Calculated properties

Q: What does LAK give for interstitial O in a heterostructure of monoclinic HfO$_{2}$(010) between Mo(110) electrodes (3.5 Å from the electrode's outer plane at interface 1, in the monoclinic HfO2, 9.4×10¹³ per cm²) (remark: one site in one model; the defect moves or rebonds away from this site)?
A: The number of electrons transferred from the defect to the electrode (Bader) is -0.98 and the q$_{B}$(O), the net Bader charge is -1.37 e.